At the r2SCAN+rVV10 level, the etch step (*O)3Si(OH) + HF(g) → (*O)2SiF(OH) + *OH (HF breaking the Si-O back bond, with a neighbouring group of the surface as the proton's relay) on amorphous SiO2 with 4.1 OH per nm² (at a site where one Si atom starts bonded to O at 1.59, O at 1.61, O at 1.64, O at 1.65 Å, 1.45 nm² cell) (remark: one patch of a glass that a learned potential made; one site of one small amorphous model; the surface is metastable, as it has a lower form) shows a length of the new Si-F bond in the product of 1.59 Å, a length of the new O-H bond in the product (shorter of two) of 0.96 Å and a length of the new O-H bond in the product (longer of two) of 0.97 Å.